r2SCAN+D4 gives NbOF₂ (space group C2) a formation energy of -3.0 eV/atom.
r2SCAN gives WMn2P12 (space group C2/c) a formation energy of -0.3 eV/atom.